Calculated properties

| Formula | Case | Method | min. WBO(W–O_phosphoryl) | max. Wiberg bond order W···O (ligand phosphoryl) | Smallest W–O Wiberg index among the oxo groups | Maximum W–O(oxo) Wiberg bond index (WBI) | WBI of the W–O(hydroxide) bond | Wiberg bond order between W and coordinated water |
|---|---|---|---|---|---|---|---|---|
| [WO2(H2PO4)2(OH)(H2O)]⁻ in aqueous solution | distorted octahedral, singlet, ligand bound by 2 phosphoryl O, protonated at phosphoryl O ×4; ligand, in any protonation state: phosphate | ωB97M-V/SMD//B3LYP-D4 with no outer waters | 0.36 | 0.51 | 1.67 | 1.68 | 0.79 | 0.17 |